Formula, Space group, System, Method, Remark, Result
U2FeP2, P63/mmc, -, PBE, -, total magnetic moment per atom 0.00 μB per atom
Ta2VGe6, C222, -, r2SCAN, -, shear modulus μ 115.5 GPa; E 276 GPa
MnTaO4, P2/c, -, r2SCAN+U, -, largest atomic magnetic moment 3.36 Bohr magnetons; Js 0.71 T; energy of the lowest non-ferromagnetic order relative to the ferromagnetic state 1 meV per magnetic atom
Rb2AgAs7, R3, -, HSEsol, -, calculated energy band gap 1.74 eV
Nd2ZnO4, Pmm2, -, r2SCAN, -, volume 14.2 A^3/atom
NaOH·3H2O, P63, -, r2SCAN+rVV10, -, volume 8.1 A^3/atom
perovskite NaMnF3, -, "ion: Na, by: vacancy, directions: 1", a learned potential (on structures that it relaxed and DFT didn't), -, activation energy for Na vacancy hopping (machine-learned force field) 0.91 eV
BaSrSnS4, Ama2, -, r2SCAN+rVV10, -, total magnetic moment per atom 0.00 μB per atom
MnSnF6, R-3, -, HSE06, -, band gap narrowing due to parallel spin alignment (HSE06) 0.15 eV; HSE06 band gap in the ferromagnetic state 3.93 eV
Cr3MoO8, Immm, -, "the learned potential PET-OMATPES, at its own relaxed structure and not DFT's", -, MLIP-relaxed volume 10.04 A^3/atom; MLIP formation energy (MLIP-relaxed structures) -2.272 eV atom⁻¹; ΔE_MLIP vs. competing phases (all phases MLIP-relaxed) 14 meV per atom
Tm2Ir5B2, R-3m, -, PBE, 4f moments left out, total magnetic moment per atom 0.00 μB per atom
EuIrSn2, Cmcm, -, r2SCAN, -, ΔHf -0.66 eV atom⁻¹